ωB97X-D3(BJ) predicts that gaseous Si(CH2Ph)F3⁻ (doublet, anion of: (benzyl)trifluorosilane) (remark: the ion is at best metastable) has a largest F-Si-F angle of 104 degrees.